Calculated properties

## CsSr2Pb3F11 (space group Cm)
r2SCAN results
calculated Eg (direct): 4.82 eV

## AlB2-type ZrB2 (space group P6/mmm)
r2SCAN results
net magnetic moment μ: 0.0 μB per atom

## HfAu (space group P4/nmm), (001) surface
PBE results
surface energy per unit area: 1.2 J/m2

## Ge, doped with 10^19.7 cm⁻³ Ga, grown at 600 °C
VASP (PBEsol with hybrid band edges) results
remark: an upper limit
decimal logarithm of the compensation charge density in cm⁻³: 12

## Sr2Mg(BO3)2 (space group C2/m)
r2SCAN results
decomposition energy (negative if stable): -27 meV per atom

## CsSc2TaO6 (space group P312)
a learned potential, which relaxed it where DFT didn't results
MLFF-relaxed volume: 18.13 Å^3/atom
formation energy E_f from a purely MLIP-based relaxation: -3.346 eV/atom
MLIP hull distance at the MLIP-optimized geometry: 74 meV per atom

## Rh2In2Sn(01-11) surface (space group P-3m1)
RPBE results
RPBE ΔE_ads(*C): 3.62 eV
ΔE_CH3* (RPBE): 1.05 eV
RPBE adsorption energy of C relative to that of CH3: 2.57 eV

## ErNiPb (space group F-43m)
PBEsol results
volumetric mass density: 11.15 g/cm3
electronic density of states at the Fermi level N(EF): 1.29 per eV per atom